DFT results

Calculations on Zr3SiP (space group Cmcm, no. 63) with PET-OMat-S (machine-learned potential) (remark: without LO-TO splitting) yield a highest zone-center phonon frequency of 459 cm-1.
Calculations on Cs2SrZn2S4 (space group C2/m, no. 12) with LDA (remark: doubtful: it includes the strain energy of another functional's geometry) yield a formation energy of -1.38 eV/atom.
With LDA, we obtain for SnSc4Te7 (space group P-3m1, no. 164) (remark: doubtful: it includes the strain energy of another functional's geometry) a formation energy of -1.00 eV/atom.
Calculations on Ti2PtAl3 (space group Cmmm, no. 65) (+3% shear, axes [100] and [010]) with r2SCAN yield a density of states within about 0.2 eV of the Fermi level of 0.614 states/eV per atom, an energy relative to the unstrained cell of 4.401 meV/atom and a shear stress of 3.070 GPa.
Calculations on Y3Ni2MnAl3 (space group P-62m, no. 189) (magnetic configuration: parallel) with GAM yield a net magnetic moment of 0.40 μB/atom.
With LDA, we obtain for Sr2Hg2InGa5 (space group C2, no. 5) a density of states within about 0.2 eV of the Fermi level of 0.319 states/eV per atom.
With PET-OMAD-S (machine-learned potential), we obtain for Cd5S4Se (space group R3m, no. 160) (-0.5% (0001) biaxial strain) a volume of 25.2 Å³/atom.
With TASK, we obtain for Rb3KCu2Sb2 (space group Pm, no. 6) (-3.6% strain along [100], no Poisson relaxation) a computed band gap of 1.90 eV.
With SevenNet-l3i5 (machine-learned potential), we obtain for Ti4CoCu3 (space group I4mm, no. 107) (-0.8% (001) biaxial strain) a volume of 14.0 Å³/atom.
With OFR2, we obtain for MoPtCo6 (space group P4/mmm, no. 123) a net magnetic moment of 0.83 μB/atom.
Calculations on C4H12F4O2Se2Sn2 (space group P-1) (at 4 GPa) with r²SCAN+D3(BJ) yield a volume of 9.8 Å³/atom.
With r²SCAN+D4, we obtain for tetragonal CHN (at a pressure of 1 GPa) a volume of 11.5 Å³/atom.
With PBEsol, we obtain for MgAg5 (space group C2/m, no. 12) (remark: without LO-TO splitting) a highest zone-center phonon frequency of 229 cm-1.
With LDA, we obtain for Rb2TaBr6 (space group Fm-3m, no. 225) (remark: doubtful: it includes the strain energy of another functional's geometry) a formation energy of -1.58 eV/atom.
With rMGGAC, we obtain for Tl2PdF3Br (space group Amm2, no. 38) a computed smallest direct gap of 1.870 eV.
With HSE06, we obtain for Pd4Cu3Sn2 (space group C2/m) (-2% biaxial strain in the (100) plane) a density of states within about 0.2 eV of the Fermi level of 0.217 states/eV per atom, an energy relative to the unstrained cell of 10.04 meV/atom and a mean in-plane stress, positive in tension of -5.124 GPa.